Computed values

compound; space group; method; enthalpy of formation [eV/atom]
KAlCr2O8; P-3m1; r²SCAN; -2.22
NpNi2Si2; I4/mmm; GGA-PBE; -0.56